First-principles data

| formula | space group | method | electron effective mass for density of states calculations [m0] | valence-band DOS effective mass [m0] |
|---|---|---|---|---|
| MgZn2S3 | Cmc21 | r2SCAN+rVV10, without spin-orbit coupling, at 300 K | 0.23 | 2.15 |
| MgHgSn2P4 | I-4 | r2SCAN, without spin-orbit coupling, at 300 K | 0.09 | 1.26 |